Computed values

With HSE, we obtain for Hf4Ru5Zn (space group P4/mmm) (at 15 GPa) a volume of 15.2 Å³ per atom.